Within Ziman's formula (on r2SCAN's electron-phonon coupling, with PBEsol's spin-orbit correction), HfZr3N4 (Pm-3m) (spin-orbit: if heavy) is found to have a rise of the phonon-limited resistivity with temperature at 300 K in r2SCAN, with any correction for spin-orbit coupling of 0.417 % per K. Within G₀W₀@r2SCAN, (Se4)(SO3F)2 (No. 2) is found to have a calculated excess of the least direct gap over the band gap by G0W0, before the exciton of 0.00 eV. LiV3B8 (No. 191) was studied in r2SCAN, where its formation energy equals -0.64 eV/atom. Within r2SCAN+U, CuHgF5 (No. 15) is found to have a volume of 13.8 Å³/atom. Within r2SCANh, Ca2SnC6O6N6 (No. 148) is found to have a calculated band gap of 4.02 eV. Within r2SCAN, Sc3B4S (R-3m) is found to have a formation energy of -1.14 eV/atom. Sc9CO8 (No. 139) was studied in PBEsol, where its formation energy equals -2.86 eV/atom. WRe3C2 (No. 194) was studied in PBEsol, where its bulk modulus equals 410 GPa. Within r2SCAN+rVV10, the (1 0 0) face of TiWO4 (No. 12) is found to have a work function of 4.89 eV. Within r2SCAN, the (1 1 1) face of Mg2NiGa (No. 216) (spin polarization neglected) is found to have a surface energy of 0.87 J/m2. Cu2HgTiSe4 (No. 111) was studied in r2SCAN, where its volume equals 25.1 Å³/atom. Within HSE06, Y2SeS2 (No. 164) is found to have a calculated band gap of 2.66 eV. Within r2SCANh, MgW2O7 (No. 11) is found to have a calculated least direct gap of 4.26 eV, a calculated band gap with spin-orbit coupling of 4.07 eV, a density of 6.08 g/cm³ and an energy above competing phases of 104 meV/atom. Within r2SCAN+rVV10, Ba3Dy2Zn2As2O5 (No. 136) (remark: 4f levels left out) is found to have a calculated band gap of 0.25 eV. BNH (P21/c) was studied in r2SCAN+rVV10, where its volume equals 8.8 Å³/atom. Within HSE06, KNbTe2 (P63/mmc) is found to have a calculated least direct gap of 0.92 eV. KMn3 (P63/mmc) (u: 5.9, double counting: fixed, bands: r2scan, kelvin: 600) was studied in r2SCAN+DMFT at 600 K with U = 5.9 eV and a fixed double counting, paramagnetic, with an assumed rate for phonons, where its paramagnet's resistivity at 600 K by DMFT equals 280 μΩ cm and its paramagnet's Seebeck coefficient at 600 K by DMFT equals 1 μV/K. Within r2SCAN, BaCu3S3 (No. 223) is found to have a bulk modulus of 78 GPa. Zn3BeS4 (No. 121) was studied in r2SCAN, where its shear modulus equals 42 GPa and its Young's modulus equals 108 GPa. Ca4LaIr (I4/m) was studied in PBEsol, where its shear modulus equals 15 GPa and its Young's modulus equals 37 GPa. Mg4VO5 (No. 166) (temperature: 300) was studied in Boltzmann equation in r2SCAN+U, where its mean width of the phonons, as a share of their frequency, at 300 K by the Boltzmann equation in r2SCAN+U equals 0.69 % and its share of the lattice thermal conductivity that is tunnelling between modes at 300 K by the Boltzmann equation in r2SCAN+U equals 1.82 %. LuCoH3 (No. 63) was studied in r2SCAN, where its magnetic moment equals 0.00 μB/atom. Within r2SCAN+rVV10, Ta3Ga2 (No. 127) is found to have a magnetic moment of 0.00 μB/atom. SrLaZrTaO4N2 (No. 7) was studied in HSE06, where its calculated band gap equals 2.59 eV.